Simulation summary

We ran r2SCAN on r2SCAN+rVV10 geometries on a surface N atom (bonded to Si, and to W of the adsorbate; accepting an H bond from N; level with the adsorbate-free surface's top heavy atom) beside the adsorbed product of the step N-H* + WCl5 → N-WCl4* + HCl on β-Si3N4(0001) slab terminated by 6.0 NH2 and 6.0 NH per square nanometer of surface (coverage = 0.67/nm2) (remark: the product may have lower forms) and found that its Bader charge of N (ground state) is -1.50 e and its Bader charge of N (with the core hole, counting its charge) is -1.26 e. We ran DFT (r2SCAN) on the As-F pair (As_N–F_i) in wurtzite gallium(III) nitride (P6_3mc) (defect charge of -1) and found that its Bader charge of N (mean over 3 atoms 3.8 Å from the defect's centre) is -1.59 e and its Bader charge of Ga (one atom 4.4 Å from the defect's centre) is 1.62 e. We ran DFT (r2SCAN) on interstitial N in wurtzite AlN (P63mc) (charge -1) and found that its Bader charge of N (one atom 0.0 Å from the defect's centre) is -1.64 e, its Bader charge of N (one atom 1.5 Å from the defect's centre) is -1.61 e, its Bader charge of Al (one atom 1.7 Å from the defect's centre) is 2.38 e, its Bader charge of Al (mean over 3 atoms 2.0 Å from the defect's centre) is 2.42 e, its Bader charge of N (one atom 2.4 Å from the defect's centre) is -2.37 e and its Bader charge of N (mean over 2 atoms 2.7 Å from the defect's centre) is -2.39 e. We ran r2SCAN on r2SCAN+rVV10 geometries on an N atom (bonded to 2 C and Hf; one of 2 alike) of intact adsorbed HfCp(NMe2)3 on Ru(0001), with a quarter layer of O in hcp hollows (2×2) (coverage 0.99 per nm²) and found that its Bader charge of N (ground state) is -1.25 e and its range of the initial-state N 1s shifts over the like atoms (highest less lowest) is 0.32 eV. When an N atom (in C8H24N4Ta; bonded to 2 C and Ta; accepting an H bond from O; one of 4 alike) of the adsorbed product of the step O-H* + Ta(NMe2)5 → O-Ta(NMe2)4* + HNMe2 on OH-terminated α-cristobalite SiO2(101) bearing 4.9 single Si–OH groups per square nanometer (coverage = 0.61/nm2) is calculated with r2SCAN on r2SCAN+rVV10 geometries (remark: the product may have lower forms), the Bader charge of N (ground state) is -1.28 e, the Bader charge of N (with the core hole, counting its charge) is -1.20 e, the adsorbate's gain of Bader electrons with the core hole (which overstates the charge transfer) is 0.12 and the range of the initial-state N 1s shifts over the like atoms (highest less lowest) is 0.40 eV.